DFT (r2SCAN) run on Li3Fe2CrO6 (C2/m, no. 12) finished: net moment = 0.00 μB per atom
r2SCAN+rVV10 run on Ba2Ag2Te3 (C2/m, no. 12) finished: volume = 33.0 Å³ per atom
r2SCAN+U run on gamma-Ti3O5 (C2/c) finished: energy of formation = -3.21 eV per atom [lab value: Ti3O5 (C2/m): formation enthalpy -586.9 kcal/mol (298 K)]
DFT (r2SCAN) run on Mn5Ga (Cmmm, no. 65) finished: volume = 14.6 Å³ per atom
hybrid DFT (HSE06) run on AgZnGaS3 (I-42d) finished: calculated band gap = 2.33 eV
G0W0 with spin-orbit coupling run on CdZn2Se3 (Cc, no. 9) finished: calculated band gap = 2.13 eV
r2SCAN+D4 run on Nb2BS MAX phase finished: net moment = 0.00 μB per atom
DFT (r2SCAN) run on calcium ferrite-type MgAl2O4, (001) facet finished: surface energy = 1.18 J/m² [lab value: MgAl2O4 (spinel, Fd-3m): mean surface energy 1.8 J/m² (surface enthalpy, derived indirectly, oxide melt solution calorimetry)]
DFT (r2SCAN) run on vysotskite (PdS) finished: density = 6.61 g/cm³, energy above competing phases = -128 meV/atom, cohesive energy = 3.99 eV/atom [lab value: density 6.6 g/cm³ (298 K), cohesive energy 724 kJ/mol (heats of formation)]
r2SCAN with spin-orbit coupling, by independent particles and with the shift to HSE06's gap, at 589 nm run on BiZn2VO6 (P-1, no. 2), gap: HSE06, wavelength: 589, thickness: 500 finished: refractive index at 589 nm, if that lies below the direct gap with spin-orbit coupling = 2.22, birefringence at 589 nm, if that lies below the direct gap with spin-orbit coupling = 0.063
hybrid DFT (HSE06) run on Na8Tl7Ni8(BF4)F44 (P1) finished: volume = 14.2 Å³ per atom
hybrid DFT (HSE06) run on Tb2C2Te (C2/c) (remark: 4f levels left out) finished: calculated band gap = 0.00 eV
DFT (r2SCAN) run on TaSi (Immm, no. 71), (101) facet finished: work function = 3.34 eV
HSE06+D3 run on Cu2ZnSiTe4 (I-42m, no. 121) finished: net moment = 0.00 μB per atom
r2SCAN+rVV10 run on CeBr2 (P63/mmc) (remark: the magnetic order is undecided) finished: net moment = 0.67 μB per atom
r2SCAN+rVV10 run on InSb (P4/nmm, no. 129), (001) facet finished: work function = 5.05 eV [lab value: InSb (zinc blende, F-43m): work function 4.77 eV]
DD-RSH-CAM, as a correction to r2SCAN run on wurtzite-derived Mg2PN3, (100) facet (remark: about 1.2 eV more on a face of like energy) finished: ionisation energy by DD-RSH-CAM = 4.86 eV, electron affinity by DD-RSH-CAM = -1.15 eV
r2SCAN+rVV10 run on La2NI2 (R-3m, no. 166), (11-26) facet finished: surface energy = 0.29 J/m²
r2SCAN+U run on Ba24Mn7SbO40 (Imm2, no. 44) finished: density = 5.81 g/cm³, energy above competing phases = 63 meV/atom
DFT (r2SCAN) run on LaMg2Pd (Cmcm, no. 63) finished: shear modulus = 25 GPa, Young's modulus = 66 GPa
hybrid DFT (HSE06) run on Bi7Ta3O18 (C2/m, no. 12) finished: calculated least direct gap = 3.68 eV, calculated band gap with spin-orbit coupling = 3.19 eV
DFT (r2SCAN) run on Hf6PtAl2 (P-62m, no. 189), (20-21) facet finished: surface energy = 2.05 J/m²
hybrid DFT (HSE06) run on AcI3 (P63/mmc) finished: calculated least direct gap = 2.95 eV, calculated band gap with spin-orbit coupling = 2.89 eV
DFT (r2SCAN) run on MgTaPt6 (Fm-3m, no. 225) finished: net moment = 0.00 μB per atom